Computed values

| Compound | System | Functional | Remark | Result |
|---|---|---|---|---|
| amorphous MoO3, OH coverage 4.1 nm⁻² (native MoOx model) | reaction C3H9OSi* + H2 → C3H10OSi + H* at a full inhibitor layer of (dimethylamino)trimethylsilane (bound by SiMe3(NMe2) + H* → SiC3H9* + C2H7N; 2.7 per nm²), in-plane cell area 1.46 nm², pressure of the gas 10 Pa | transition-state theory on r²SCAN+rVV10 | this method missed its lab check on layers' densities and losses; a higher saddle may lie on the way; one patch of a glass that a learned potential made; the loss may only thin the layer | log10 of the site-normalized net reaction rate in s⁻¹ at 150 °C, with competing channels neglected -13.6; log10 of the site-normalized net reaction rate in s⁻¹ at 250 °C, with competing channels neglected -10.5; log10 of the site-normalized net reaction rate in s⁻¹ at 350 °C, with competing channels neglected -8.4; log10 of the site-normalized net reaction rate in s⁻¹ at 450 °C, with competing channels neglected -6.9 |
| methylated amorphous SiO2 with 2.8 × 10¹⁴ Si-CH3/cm² and 1.4 × 10¹⁴ OH/cm² (SiOCH model) | reaction O-H* + Mo(NtBu)2(NMe2)2 → O-Mo(NtBu)2(NMe2)* + HNMe2 (Mo(NtBu)2(NMe2)2 = bis(tert-butylimido)bis(dimethylamido)molybdenum), in-plane cell area 1.45 nm², pressure of the gas 10 Pa | transition-state theory on optB88-vdW//r²SCAN+rVV10 | r2SCAN+rVV10 missed its lab check on sticking probabilities; one patch of a glass that a learned potential made; the slab may have a lower form | log10 of the site-normalized net reaction rate in s⁻¹ at 150 °C, with competing channels neglected 4.2; log10 of the site-normalized net reaction rate in s⁻¹ at 250 °C, with competing channels neglected 4.1; log10 of the site-normalized net reaction rate in s⁻¹ at 350 °C, with competing channels neglected 4.0; log10 of the site-normalized net reaction rate in s⁻¹ at 450 °C, with competing channels neglected 3.6 |
| W(110) (clean surface) | reaction [C5H4N]* + Hf(NEtMe)4 → NEtMe* + [C5H4N]Hf(NEtMe)3* (Hf(NEtMe)4 = tetrakis(ethylmethylamido)hafnium) at a full inhibitor layer of pyridine (bound by pyridine → C5H4N* + ½ H2; 4.7 per nm²), less one molecule per cell,, in-plane cell area 1.48 nm², pressure of the gas 10 Pa | transition-state theory on rev-vdW-DF2//r²SCAN+rVV10 | not checked against measurements; from a constrained structure, not a true saddle; the product can fall back, so it assumes a further step that takes 1 s; with estimated vibrations | log10 of the site-normalized net reaction rate in s⁻¹ at 150 °C, with competing channels neglected -32.4; log10 of the site-normalized net reaction rate in s⁻¹ at 250 °C, with competing channels neglected -30.2; log10 of the site-normalized net reaction rate in s⁻¹ at 350 °C, with competing channels neglected -28.6 |
| OH-terminated amorphous HfO2 (6.7 OH nm⁻²) | reaction O-H* + Hf(MeCp)2Me2 → O-Hf(MeCp)Me2* + MeCpH (Hf(MeCp)2Me2 = dimethylbis(methylcyclopentadienyl)hafnium) at a full inhibitor layer of acetic acid (bound by AcOH + OH* → C2H3O2* + H2O; 6.7 per nm²), less one molecule per cell,, in-plane cell area 1.19 nm², pressure of the gas 10 Pa | transition-state theory on HSE06-D3(BJ)//r²SCAN+rVV10 | not checked against measurements; a higher saddle may lie on the way; a surface atom is drawn up, over an unknown barrier; from a constrained structure, not a true saddle; one patch of a glass that a learned potential made; the true top may be higher; with estimated vibrations | log10 of the site-normalized net reaction rate in s⁻¹ at 150 °C, with competing channels neglected -23.0; log10 of the site-normalized net reaction rate in s⁻¹ at 250 °C, with competing channels neglected -19.1; log10 of the site-normalized net reaction rate in s⁻¹ at 350 °C, with competing channels neglected -16.5 |
| Ru(0001) (clean surface) | reaction Ru(EtCp)(dmpd) → C14H19Ru* + H* (by C-H scission; Ru(EtCp)(dmpd) = (2,4-dimethylpentadienyl)(ethylcyclopentadienyl)ruthenium) at a full inhibitor layer of (dimethylamino)trimethylsilane (bound by SiMe3(NMe2) → SiC5H14N* + ½ H2; 1.9 per nm²), in-plane cell area 1.57 nm², pressure of the gas 10 Pa | transition-state theory on optB88-vdW//r²SCAN+rVV10 | not checked against measurements; assumes that the H is carried off; the inhibitors move aside, over an unknown barrier; with estimated vibrations | log10 of the site-normalized net reaction rate in s⁻¹ at 150 °C, with competing channels neglected -3.6; log10 of the site-normalized net reaction rate in s⁻¹ at 250 °C, with competing channels neglected -3.2; log10 of the site-normalized net reaction rate in s⁻¹ at 350 °C, with competing channels neglected -2.8 |
| bare Cu(111) | reaction [I]* + Hf(NMe2)4 → NMe2* + [I]Hf(NMe2)3 (Hf(NMe2)4 = tetrakis(dimethylamido)hafnium) at a full inhibitor layer of iodoethane (bound by EtI → C2H5* + I*; 2.7 per nm²), less one molecule per cell,, 1.48 nm² cell, gas at 10 Pa | transition-state theory on r²SCAN+rVV10 | not checked against measurements; with estimated vibrations | log10 of the site-normalized net reaction rate in s⁻¹ at 150 °C, with competing channels neglected -8.6; log10 of the site-normalized net reaction rate in s⁻¹ at 250 °C, with competing channels neglected -8.0; log10 of the site-normalized net reaction rate in s⁻¹ at 350 °C, with competing channels neglected -7.5 |
| Mo(110) (clean surface) | reaction [C4H10N]* + MoO2Cl2 → Cl* + [C4H10N]MoO2Cl* at a full inhibitor layer of butylamine (bound by BuNH2 → C4H10N* + ½ H2; 5.9 per nm²), less one molecule per cell,, in-plane cell area 1.54 nm², pressure of the gas 10 Pa | transition-state theory on rev-vdW-DF2//r²SCAN+rVV10 | not checked against measurements; from a constrained structure, not a true saddle; other bonds change too; the adsorbed precursor is ionized, so this holds only at about one per cell; the top may be a constrained point on the way into the layer; with estimated vibrations | log10 of the site-normalized net reaction rate in s⁻¹ at 250 °C, with competing channels neglected -3.4; log10 of the site-normalized net reaction rate in s⁻¹ at 400 °C, with competing channels neglected -2.8; log10 of the site-normalized net reaction rate in s⁻¹ at 550 °C, with competing channels neglected -2.3 |
| Cu2O(100) slab with 5.6 bridge-bonded OH per nm² (native Cu oxide model) | reaction RuO4 → RuO3* + O*, in-plane cell area 1.43 nm², pressure of the gas 10 Pa | transition-state theory on r²SCAN+rVV10 | this method missed its lab check on sticking probabilities; a lower path may exist; a spin crossing wasn't calculated; a structure isn't fully relaxed; an electron probably moves on adsorption; its electronic state is in doubt; the product can fall back, so it assumes a further step that takes 1 s; with estimated vibrations | log10 of the site-normalized net reaction rate in s⁻¹ at 150 °C, with competing channels neglected -11.9; log10 of the site-normalized net reaction rate in s⁻¹ at 250 °C, with competing channels neglected -9.8; log10 of the site-normalized net reaction rate in s⁻¹ at 350 °C, with competing channels neglected -8.4; log10 of the site-normalized net reaction rate in s⁻¹ at 450 °C, with competing channels neglected -7.3 |
| OH-terminated amorphous Al2O3 (7.2 OH nm⁻²) | reaction O-[C4H12NSi]* + MoCl5 → O-MoCl4* + [C4H12NSi]Cl at a full inhibitor layer of bis(dimethylamino)dimethylsilane (bound by SiMe2(NMe2)2 + H* → SiC4H12N* + C2H7N; 1.8 per nm²), less one molecule per cell,, in-plane cell area 1.11 nm², pressure of the gas 10 Pa | transition-state theory on rev-vdW-DF2//r²SCAN+rVV10 | not checked against measurements; an unconfirmed saddle; one patch of a glass that a learned potential made; other bonds change too; the slab has a lower form; with estimated vibrations | log10 of the site-normalized net reaction rate in s⁻¹ at 250 °C, with competing channels neglected 4.1; log10 of the site-normalized net reaction rate in s⁻¹ at 400 °C, with competing channels neglected 3.9; log10 of the site-normalized net reaction rate in s⁻¹ at 550 °C, with competing channels neglected 3.4 |
| amorphous Si3N4 with surface densities of 4.3 NH2 and 4.3 NH per nm² | reaction N-H* + HfCp(NMe2)3 → N-Hf(C5H5)(NMe2)2* + HNMe2 (HfCp(NMe2)3 = (cyclopentadienyl)tris(dimethylamido)hafnium) at a full inhibitor layer of benzotriazole (bound by benzotriazole + NH2* → C6H4N3* + NH3; 3.4 per nm²), less one molecule per cell,, in-plane cell area 1.16 nm², pressure of the gas 10 Pa | transition-state theory on ωB97M-V//r²SCAN+rVV10 | not checked against measurements; its edge-sharing tetrahedra may be unusually reactive; one patch of a glass that a learned potential made; the slab has a lower form; with estimated vibrations | log10 of the site-normalized net reaction rate in s⁻¹ at 150 °C, with competing channels neglected -12.1; log10 of the site-normalized net reaction rate in s⁻¹ at 250 °C, with competing channels neglected -11.0; log10 of the site-normalized net reaction rate in s⁻¹ at 350 °C, with competing channels neglected -10.2 |
| OH-terminated amorphous Ta2O5 (4.7 OH nm⁻²) | reaction Mo(NMe2)4 → Mo(NMe2)3* + NMe2* (with one of the surface's OH2 pulled off it and onto the Mo in the product's settled form; Mo(NMe2)4 = tetrakis(dimethylamido)molybdenum), in-plane cell area 1.27 nm², pressure of the gas 10 Pa | transition-state theory on HSE06-D3(BJ)//r²SCAN+rVV10 | r2SCAN+rVV10 missed its lab check on sticking probabilities; an upper limit; crowded by its periodic images; from a constrained structure, not a true saddle; one patch of a glass that a learned potential made; the product can fall back, so it assumes a further step that takes 1 s; the slab has a lower form; with estimated vibrations | log10 of the site-normalized net reaction rate in s⁻¹ at 150 °C, with competing channels neglected 2.2; log10 of the site-normalized net reaction rate in s⁻¹ at 250 °C, with competing channels neglected -1.1; log10 of the site-normalized net reaction rate in s⁻¹ at 350 °C, with competing channels neglected -3.3; log10 of the site-normalized net reaction rate in s⁻¹ at 450 °C, with competing channels neglected -4.9 |
| native oxide of tungsten, modeled as amorphous WO3 with 4.1 OH per nm² | reaction O-H* + Hf(NO3)4 → O-Hf(NO3)3* + HNO3, in-plane cell area 1.46 nm², pressure of the gas 10 Pa | transition-state theory on r²SCAN+rVV10 | this method missed its lab check on sticking probabilities; a higher saddle may lie on the way; an upper limit; no saddle was found; one patch of a glass that a learned potential made; the path is probably at a poor site | log10 of the site-normalized net reaction rate in s⁻¹ at 150 °C, with competing channels neglected 4.1; log10 of the site-normalized net reaction rate in s⁻¹ at 250 °C, with competing channels neglected 4.0; log10 of the site-normalized net reaction rate in s⁻¹ at 350 °C, with competing channels neglected 4.0; log10 of the site-normalized net reaction rate in s⁻¹ at 450 °C, with competing channels neglected 4.0 |
| hydroxylated ZrO2(-111) in the monoclinic phase, with 4.5 bridging OH/nm² | reaction O-H* + MoOF4 → O-MoF4(OH)*, in-plane cell area 1.33 nm², pressure of the gas 10 Pa | transition-state theory on ωB97M-V//r²SCAN+rVV10 | r2SCAN+rVV10 missed its lab check on sticking probabilities; includes a rearrangement of the surface; other bonds change too; the product can fall back, so it assumes a further step that takes 1 s; with estimated vibrations | log10 of the site-normalized net reaction rate in s⁻¹ at 150 °C, with competing channels neglected -8.0; log10 of the site-normalized net reaction rate in s⁻¹ at 250 °C, with competing channels neglected -4.2; log10 of the site-normalized net reaction rate in s⁻¹ at 350 °C, with competing channels neglected -3.1; log10 of the site-normalized net reaction rate in s⁻¹ at 450 °C, with competing channels neglected -2.7 |
| amorphous InGaZnO4 with 6.9 OH per nm² | reaction MoO2Cl2 → MoO2Cl* + Cl* at a full inhibitor layer of butanethiol (bound by BuSH + OH* → C4H9S* + H2O; 5.2 per nm²), 1.16 nm² cell, gas at 10 Pa | transition-state theory on rev-vdW-DF2//r²SCAN+rVV10 | not checked against measurements; an unconfirmed saddle; one patch of a glass that a learned potential made; the product can fall back, so it assumes a further step that takes 1 s; the slab has a lower form; with estimated vibrations | log10 of the site-normalized net reaction rate in s⁻¹ at 250 °C, with competing channels neglected -16.8; log10 of the site-normalized net reaction rate in s⁻¹ at 400 °C, with competing channels neglected -16.0; log10 of the site-normalized net reaction rate in s⁻¹ at 550 °C, with competing channels neglected -15.4 |
| TiN(100) (clean surface) | reaction phenol → C6H5O* + H* (by C-H scission, with the H going to the surface's N), in-plane cell area 1.16 nm², pressure of the gas 10 Pa | transition-state theory on rev-vdW-DF2//r²SCAN+rVV10 | this method missed its lab check on sticking probabilities; the product can fall back, so it assumes a further step that takes 1 s; with estimated vibrations | log10 of the site-normalized net reaction rate in s⁻¹ at 150 °C, with competing channels neglected -16.5; log10 of the site-normalized net reaction rate in s⁻¹ at 250 °C, with competing channels neglected -16.0; log10 of the site-normalized net reaction rate in s⁻¹ at 350 °C, with competing channels neglected -15.6; log10 of the site-normalized net reaction rate in s⁻¹ at 450 °C, with competing channels neglected -15.3 |
| Si(100)(2×1) saturated with one OH/H pair per dimer (all OH on one side of the row) | reaction Si-H* + Ru(EtCp)2 → Si-Ru(EtCp)* + EtCpH (Ru(EtCp)2 = bis(ethylcyclopentadienyl)ruthenium) at a full inhibitor layer of (dimethylamino)trimethylsilane (bound by SiMe3(NMe2) + H* → SiC3H9* + C2H7N; 3.4 per nm²), less one molecule per cell,, in-plane cell area 1.18 nm², pressure of the gas 10 Pa | transition-state theory on rev-vdW-DF2//r²SCAN+rVV10 | not checked against measurements; with estimated vibrations | log10 of the site-normalized net reaction rate in s⁻¹ at 150 °C, with competing channels neglected -34.9; log10 of the site-normalized net reaction rate in s⁻¹ at 250 °C, with competing channels neglected -28.9; log10 of the site-normalized net reaction rate in s⁻¹ at 350 °C, with competing channels neglected -24.8 |